| crystal | symmetry | system | functional | result |
|---|---|---|---|---|
| orthorhombic inverse perovskite Ca3SiO | No. 62 | (100) face | r2SCAN+rVV10 | surface energy 0.97 J/m2 |
| Ca3Mg21Ti4O32 | No. 65 | - | HSE06 | magnetic moment 0.00 μB/atom |
| LaWSbO6 | No. 33 | - | r2SCAN | magnetic moment 0.00 μB/atom |
| Na3GeTeSe2 | No. 14 | - | r2SCAN+rVV10 | shear modulus 13 GPa; Young's modulus 34 GPa |
| Li2MgAl2S5 | No. 4 | - | r2SCAN | shear modulus 23 GPa; Young's modulus 61 GPa |
| ReIr7 | No. 225 | - | r2SCAN | magnetic moment 0.00 μB/atom |
| Ba4Hf3O10 | No. 139 | - | r2SCAN | calculated band gap 4.20 eV |
| Ba2Sb | No. 139 | (101) face | r2SCAN+rVV10 | work function 2.37 eV |
| Y5Co4Al3 | No. 26 | - | r2SCAN | formation energy -0.24 eV/atom |
| Rb2BaPt2(CN)8 | P4/mmm | interstitial H | r2SCAN, against HSE06's band edges | defect's donor level, below the conduction-band bottom 1.25 eV; defect's deepest level, from the nearer band edge 1.25 eV |
| HfSnS4 | P2/c | - | HSE06+D3 | calculated band gap 1.31 eV |
| Ca3MgSnTe5 | No. 166 | - | G₀W₀@r2SCAN (with r2SCAN's spin-orbit coupling added) | calculated least direct gap by G0W0 with spin-orbit coupling 1.09 eV; calculated excess of the least direct gap over the band gap by G0W0 with spin-orbit coupling 0.07 eV |
| TaRe | Pm-3m | (110) surface | r2SCAN | work function 4.81 eV |
| antiperovskite La3SnN | - | - | r2SCAN+rVV10 | mean surface energy of the equilibrium shape 1.05 J/m²; share of the equilibrium shape on its main form of face 39 %; flatness of the equilibrium shape 1; elongation of the equilibrium shape 1; sphericity of the equilibrium shape 0.96; formation energy of a 5 nm particle -0.969 eV per atom |
| Ca4P2S | No. 65 | - | r2SCAN | density 2.11 g/cm³; energy above competing phases 183 meV/atom; cohesive energy 4.05 eV/atom; states at Fermi level 0.10 per eV per atom |
| Y4In2Se7 | No. 12 | (001) face | r2SCAN+rVV10 | surface energy 0.74 J/m2 |